Task: estimate the r²SCAN + harmonic transition-state theory result for a Si dangling bond (backed by two Si and one Ge, a centre of the Pb family) near the interface of SiO$_{2}$ on Si$_{0.5}$Ge$_{0.5}$(001) coherently strained to Si (0.9 Å into the Si0.5Ge0.5 from interface 1, total charge 0, reaction: Si• + NH3 → Si-NH2 + H) (remark: one path at one site in one model; the bonds that change differ from those named; the released atom ends up bonded, not free; may include a change elsewhere in the stack; the products have a lower arrangement; only H's modes are counted; no tunnelling; not checked against measurements).
Answer: kinetic isotope effect on the reverse rate, hydrogen over deuterium (at 125 °C) 2.4 and kinetic isotope effect on the reverse rate, hydrogen over deuterium (at 400 °C) 1.8